DFT results

[r²SCAN] Cr-Rh-Pd compound CrRh6Pd in #123: volume dependence of the magnetic moment, ∂ln m/∂ln V = 3.13, bulk modulus of elasticity = 238 GPa
[r²SCAN] Ni3TeSe in P21/m: volume dependence of the magnetic moment, ∂ln m/∂ln V = 3.85, bulk modulus of elasticity = 84.9 GPa
[r2SCAN+U] CeTiO3Br in #12: volume dependence of the magnetic moment, ∂ln m/∂ln V = 0.03, bulk modulus of elasticity = 61.6 GPa
[r²SCAN] Nd-Co-Ga compound NdCo3Ga2 in #191 (remark: 4f moments left out): volume dependence of the magnetic moment, ∂ln m/∂ln V = 1.55, bulk modulus of elasticity = 121 GPa
[r²SCAN] Mn-Zn compound MnZn8 in #139: volume dependence of the magnetic moment, ∂ln m/∂ln V = 0.70, bulk modulus of elasticity = 90.6 GPa
[r²SCAN] Heusler Ru2CrSn: volume dependence of the magnetic moment, ∂ln m/∂ln V = 1.10, bulk modulus of elasticity = 219 GPa
[r²SCAN] Ti3MnB4 in Pmmm: volume dependence of the magnetic moment, ∂ln m/∂ln V = 14.6, bulk modulus of elasticity = 211 GPa
[r²SCAN] Ti-Pt-Bi compound Ti6PtBi2 in #189: volume dependence of the magnetic moment, ∂ln m/∂ln V = 7.18, bulk modulus of elasticity = 102 GPa